crystal & space group & case & functional & VBM depth below vacuum [eV] & experimental value \\
\hline
MgSi$_{2}$B$_{12}$(101) slab & Pnma, No. 62 & top layer B, then SiB$_{3}$, from the bulk band edges & HSE & 5.4 & - \\
Cs$_{3}$(HSeO$_{4}$)(SeO$_{4}$) & P2$_{1}$/m, No. 11 & (101)-oriented surface, top layer 2 O (out of SeO$_{2}$), then Cs, Se (out of SeO$_{2}$) and O, from the bulk band edges & r²SCAN & 7.0 & - \\
cubic rubidium nickel trifluoride(100) slab & - & top layer NiF$_{2}$, then RbF, from the bulk band edges & r2SCAN+U & 7.8 & - \\
Zn$_{2}$TiO$_{4}$ (dizinc titanate) & Imma, No. 74 & (001)-oriented surface, top layer Zn, then 2 O, from the bulk band edges & HSE & 6.8 & - \\
Sr$_{3}$CoIrO$_{6}$(10$\bar{1}$1) slab & R$\bar{3}$c, No. 167 & top layer Sr, then O, from the bulk band edges & HSE & 4.3 & - \\
AlN (aluminium nitride) & Fm$\bar{3}$m, No. 225 & (210)-oriented surface, top layer AlN, then AlN, from the bulk band edges & HSE & 5.6 & AlN (P63mc): ionisation energy = 9.5 eV (air-exposed epitaxial film, unchanged after sputter and anneal, synchrotron ARUPS) \\
hexagonal PuH3 & P63/mmc & (10-11) surface, ending in H over 2 H, from the bulk band edges & HSE & 5.1 & - \\
ordered Sr$_{0.75}$Ca$_{0.25}$O(201) slab & Cmmm, No. 65 & top layer Sr$_{3}$CaO$_{4}$, then Sr$_{3}$CaO$_{4}$, from the bulk band edges & HSE & 4.6 & - \\
Cu$_{2}$MgSnSe$_{4}$ (copper magnesium tin selenide) & I$\bar{4}$, No. 82 & (001)-oriented surface, top layer Cu (out of CuSn), then 2 Se, from the bulk band edges & HSE & 6.6 & - \\
ZrVO$_{4}$(010) slab & P2/c, No. 13 & top layer 2 O, then Zr, from the bulk band edges & HSE & 7.5 & - \\
SrNiF$_{6}$(01$\bar{1}$2) slab & R$\bar{3}$m, No. 166 & top layer F, then 2 F, from the bulk band edges & HSE & 10.8 & - \\
BaLa$_{2}$Cr$_{2}$TiO$_{9}$(110) slab & Cmmm, No. 65 & top layer half a plane of BaO, then CrO$_{2}$, from the bulk band edges & r2SCAN+U & 3.5 & - \\
magnetoplumbite-type strontium dodecaaluminate(10$\bar{1}$3) slab & - & top layer half a plane of O, then SrAl, O, Al, 2 O, 2 Al (out of 3 Al) and Al$_{2}$O$_{2}$, from the bulk band edges & r²SCAN & 6.1 & - \\
Sr$_{2}$Ca$_{2}$P$_{2}$O(101) slab & I4/mmm, No. 139 & top layer half a plane of CaO, then Sr, from the bulk band edges & HSE & 2.8 & - \\
V4Co5Sb5 & I-4 & (110) surface, ending in Co over VSb, from the bulk band edges & HSE & 5.0 & - \\
RbGdSe2 & R-3m & (0001) surface, ending in half a plane of Rb over Se, from the bulk band edges & HSE & 2.1 & - \\
Sr$_{2}$Ag(AsO$_{4}$)$_{2}$(010) slab & C2/m, No. 12 & top layer half a plane of O, then Sr$_{2}$AgAs$_{2}$O$_{4}$, from the bulk band edges & r²SCAN & 6.8 & - \\
BaMo$_{2}$TeO$_{9}$(100) slab & P2$_{1}$, No. 4 & top layer O (out of 3 O), then 2 O (out of 3 O) and Mo$_{2}$O, from the bulk band edges & HSE & 9.2 & - \\
ordered SrZr$_{0.25}$Ti$_{0.75}$O$_{3}$(100) slab & P4/mmm, No. 123 & top layer Sr$_{4}$O$_{4}$, then ZrTi$_{3}$O$_{8}$, from the bulk band edges & r²SCAN & 4.0 & - \\
SrIn2Se4 & Fddd & (010) surface, ending in half a plane of Sr over Se, In2Se2, Se and Sr, from the bulk band edges & r2SCAN+rVV10 & 4.7 & - \\
ordered Hf$_{0.5}$Zr$_{0.5}$O$_{2}$(100) slab & P2$_{1}$/c, No. 14 & top layer O, then Hf, from the bulk band edges & HSE & 7.6 & - \\
cubic antiperovskite Na$_{3}$OCl(100) slab & - & top layer half a plane of NaCl, then Na$_{2}$O, from the bulk band edges & HSE & 4.5 & - \\
InIrSe$_{3}$(0001) slab & R$\bar{3}$, No. 148 & top layer 3 Se, then Ir, from the bulk band edges & HSE & 6.3 & - \\
BaBAsO5 & P3121 & (10-10) surface, ending in O over O and BaAs, from the bulk band edges & HSE & 8.2 & - \\
MnAlCrO$_{4}$(001) slab & Imma, No. 74 & top layer half a plane of Mn, then 2 O and 2 Cr, from the bulk band edges & HSE & 5.1 & - \\
SrV$_{4}$O$_{10}$(001) slab & P$\bar{1}$, No. 2 & top layer O, then 2 O, 2 O, O and 4 V, from the bulk band edges & HSE & 6.8 & - \\
FeIn(BO$_{3}$)$_{2}$(2$\bar{1}$$\bar{1}$6) slab & R$\bar{3}$, No. 148 & top layer O, then B, O, O, O, FeIn and O, from the bulk band edges & r2SCAN+U & 7.0 & - \\
CuGaTeS(010) slab & Cc, No. 9 & top layer Cu, then TeS, from the bulk band edges & HSE & 5.6 & - \\
MgScRhO4 & Imma & (101) surface, ending in half a plane of Sc over Mg, from the bulk band edges & HSE & 4.1 & - \\
SrCaVF6 & P-31c & (10-10) surface, ending in VF2 (out of CaVF2) over 2 F, Ca (out of CaVF2) and 2 F, from the bulk band edges & r2SCAN+U & 3.4 & - \\
ordered CdSnSb$_{0.5}$P$_{1.5}$(100) slab & C2, No. 5 & top layer half a plane of SbP, then Sn, from the bulk band edges & r2SCAN+rVV10 & 5.1 & - \\
ordered Mg$_{0.2}$Cd$_{0.8}$S(11$\bar{2}$0) slab & R3m, No. 160 & top layer MgCd$_{4}$S$_{5}$, then MgCd$_{4}$S$_{5}$, from the bulk band edges & r2SCAN+rVV10 & 6.2 & - \\